## SrFeAsO (space group Pm)
r2SCAN results
volume: 17.8 Å³ per atom

## Zn3AlSb3 (space group C2), no spin
r2SCAN+rVV10 results
volume: 25.4 Å³ per atom

## HfTiMnC (space group I4mm)
r2SCAN results
volume: 14.1 Å³ per atom

## NaSrCd2GeBi (space group P21/m)
r2SCAN+rVV10 results
volume: 26.4 Å³ per atom

## SnVO3F (space group C2/c)
r2SCAN+rVV10 results
volume: 11.9 Å³ per atom

## Cs3Sb2Br6Cl3 (space group P-3m1)
r2SCAN+rVV10 results
volume: 34.8 Å³ per atom

## Sr2ZnO2(SeO4) (space group Pnma)
r2SCAN results
volume: 17.1 Å³ per atom

## RbDy2AlO5 (space group P2)
r2SCAN results
volume: 15.2 Å³ per atom

## HfMn2C2 (space group P-3m1)
r2SCAN results
volume: 10.7 Å³ per atom

## HgW4O12 (space group Im-3m)
r2SCAN results
volume: 13.3 Å³ per atom

## ordered Th7Hf3.5Ti0.5O22 (space group P1)
r2SCAN results
volume: 13.8 Å³ per atom

## Ta5SiC4 (space group P63/mmc)
PBEsol results
volume: 12.0 Å³ per atom

## L21 ScCo2Ge
r2SCAN results
volume: 13.2 Å³ per atom

## V14Fe3B2 (space group Cmmm)
r2SCAN results
volume: 12.2 Å³ per atom

## ZnMnN2 (space group P1)
r2SCAN results
volume: 11.2 Å³ per atom

## Fe3IrCd (space group P4/nmm)
r2SCAN results
volume: 14.1 Å³ per atom